Simulation summary

## Sr3HfAl2O9 in P-3m1
HSE06 results
N(E) within ~0.4 eV of E_F: 0.400 states/eV per atom
isotropic shear modulus μ (Hill approximation): 86.25 GPa
aggregate Young's modulus Y (VRH): 220.0 GPa
single-crystal elastic constant C11: 280.5 GPa
single-crystal elastic constant C12: 107.8 GPa
single-crystal elastic constant C13: 103.1 GPa

## orthorhombic Ti3VN4 in Cmmm
HISS results
N(E) within ~0.4 eV of E_F: 0.288 states/eV per atom

## cubic Ni3ZnN in Pm-3m
r2SCAN results
N(E) within ~0.4 eV of E_F: 0.682 states/eV per atom

## trigonal ordered Hf0.375Zr0.625N in P3m1, Ta substitutional on Zr (TaZr) (site 2 of 5), 6.67% Ta doping
HSE06 results
N(E) within ~0.4 eV of E_F: 0.209 states/eV per atom

## tetragonal TaRh4Al5 in P4/mmm, Ge substitutional on Al (GeAl) (site 1 of 3), 1/20 substitution
HSE06 results
N(E) within ~0.4 eV of E_F: 0.255 states/eV per atom

## monoclinic ordered Hf0.5Ti0.5MoN in Pm, neutral native Hf interstitial (Hf_i), periodic cell with 24 atoms
r2SCAN results
remark: doubtful: the average over energy may be far from the value at the Fermi level itself, and can even change the other way
N(E) within ~0.4 eV of E_F: 0.462 states/eV per atom

## Ca2VIr3 in P63/mmc, neutral Ca vacancy, 36-atom cell
r2SCAN+SOC results
N(E) within ~0.4 eV of E_F: 0.760 states/eV per atom

## orthorhombic Y5Rh2Sn in Fmmm, neutral Sn monovacancy (VSn), periodic cell with 32 atoms
r2SCAN results
N(E) within ~0.4 eV of E_F: 0.851 states/eV per atom

## orthorhombic Au5Cu3 in Cmmm, neutral Au monovacancy (VAu) (site 2 of 3), periodic cell with 32 atoms
PBEsol results
N(E) within ~0.4 eV of E_F: 0.290 states/eV per atom

## orthorhombic BaMg2Ga6 in Immm
r2SCAN+D3(BJ)-ATM results
N(E) within ~0.4 eV of E_F: 0.297 states/eV per atom

## tetragonal Fe3Pt2Pd2Ni3 in P4mm
LDA results
N(E) within ~0.4 eV of E_F: 1.179 states/eV per atom
spin polarisation of the electronic states near the Fermi level: -37.48 %
largest on-site spin moment: 2.809 μB

## rhombohedral Mg4Au3Cu in R-3m
r2SCAN results
N(E) within ~0.4 eV of E_F: 0.273 states/eV per atom

## cubic ScRhCuAl in F-43m, Pd substitutional on Rh (PdRh), 1/8 substitution
r2SCAN results
N(E) within ~0.4 eV of E_F: 0.504 states/eV per atom

## rhombohedral Sr3MgN in R-3m, P substitutional on N (PN), 1/7 substitution
r2SCAN-L results
N(E) within ~0.4 eV of E_F: 0.800 states/eV per atom

## tetragonal MgSc2Au in P4/mmm, Ag substitutional on Mg (AgMg), 12.5% Ag doping
PBEsol results
N(E) within ~0.4 eV of E_F: 0.758 states/eV per atom

## ScTiNi in Pnma
vdW-DF2 results
N(E) within ~0.4 eV of E_F: 0.948 states/eV per atom

## tetragonal La3Cu in P4/mmm, Gd substitutional on La (GdLa) (12-fold site), 1/24 substitution
LDA+U+SOC results
N(E) within ~0.4 eV of E_F: 1.274 states/eV per atom
M_tot per cell: 7.888 μB
largest on-site spin moment: 7.034 μB
largest orbital moment magnitude on any atom: 0.002 μB

## orthorhombic Mg2La3Au3Sn in Amm2
BEEF-vdW results
N(E) within ~0.4 eV of E_F: 0.684 states/eV per atom

## triclinic Sc3Hf4Zr4 in P-1, neutral Hf monovacancy (VHf) (next to 2 Hf, 5 Sc and 5 Zr), periodic cell with 44 atoms
PBEsol results
N(E) within ~0.4 eV of E_F: 1.368 states/eV per atom

## tetragonal Ta3Mn in P4/mmm, Hf substitutional on Ta (HfTa) (13-fold site), 1/24 substitution
HSE06 results
N(E) within ~0.4 eV of E_F: 0.536 states/eV per atom

## 1T-niobium(IV) sulfide
GFN1-xTB (tight binding) results
N(E) within ~0.4 eV of E_F: 0.929 states/eV per atom

## monoclinic Hf3Ta2S2Se8 in Cm
rVV10 results
N(E) within ~0.4 eV of E_F: 0.325 states/eV per atom

## trigonal ordered PtS0.2SeTe0.8 in P3m1, Bi substitutional on Se (BiSe) (site 2 of 5), 1/15 substitution
r2SCAN-L results
N(E) within ~0.4 eV of E_F: 0.308 states/eV per atom

## tetragonal HfPt6Ga in P4/mmm
HISS results
N(E) within ~0.4 eV of E_F: 0.370 states/eV per atom